Simulation summary

compound, symmetry, case, theory, result, experiment
alpha-alumina, No. 167, -, PBE, computed band gap Eg 5.97 eV, band gap 8.8 eV (α (sapphire))
MoWSe₂Te₂, No. 31, -, PBE+D3(BJ), formation enthalpy -0.32 eV per atom, -
ZnSnSe₂, No. 160, -, PBE+D3(BJ), lattice parameter a 3.977 angstrom; c 23.41 angstrom; theoretical density 5.313 g cm⁻³; mean distance to the closest neighbouring atom 2.561 angstrom; average spacing between neighboring layers 7.804 angstrom, -
Ga4PbSi, R3m, -, LDA, density of states within about 0.4 eV of the Fermi energy 0.405 states/eV per atom, -
SiO2, -, "(001) film, about 9 Å thick", HSE06@PBE, VBM depth below vacuum 9.27 eV, -
PtCo, -, "(11-20)-oriented film, slab thickness ca. 8 Å, Miller indices {110} referred to the underlying cubic lattice", vdW-DF-cx, work function 5.05 eV, -
Tl2CrMnCl6, P4/mmm, "O substituting for Cl (next to 2 Cr), 8.33% O", PBE, c 10.01 angstrom; average distance from the dopant site to its 2 nearest neighbors 1.848 angstrom; ΔV_atom/V_atom -3.906 %, -
K4HgAsP, R3m, -, PET-MAD-S 1.6 (machine-learned potential), formation enthalpy -0.54 eV per atom, -
Ru, Fm-3m, "(001) surface, 9.4 Å film", r2SCAN, work function 4.87 eV, Ru (P63/mmc): work function 5.52 eV ((001) face)
(11-20) Be₂CaAs₂ surface, No. 164, 11.4 Å thick film, HSE06, VBM depth below vacuum 4.26 eV, -
(110) Ti₂N₂O surface, No. 36, 15.4 Å thick film, PBEsol, surface formation energy 1.21 J/m², -
As2Se3, C2/m, "sheet, 1 layer", HSE03, computed band gap Eg 1.15 eV, "bulk As2Se3 (amorphous): optical gap 1.76 eV (300 K, liquid quenched)"